We ran r2SCAN ΔSCF on r2SCAN+rVV10 geometries on a surface Rh atom (bonded to 9 Rh, and to O of the adsorbate; 0.1 Å above the adsorbate-free surface's top heavy atom) beside reacted AlMe2(OiPr) (split into C4H10AlO (on Rh) and CH3 (on Rh)) on adsorbate-free Rh(111) (θ = 1.01 nm⁻²) (remark: its lab check passed, but had no case like this; other products may be lower) and found that its Rh 3d5/2 core-level binding energy (CLBE, Fermi-level reference, aligned to one measured peak) is 307.08 eV, its E_B(Rh 3d5/2) − E_B(substrate Rh 3d5/2) is -0.14 eV, its Rh 3d5/2 CLS in the initial-state approximation, relative to the substrate peak is -0.21 eV and its final-state term of ΔE_B(Rh 3d5/2) relative to the substrate peak is 0.07 eV.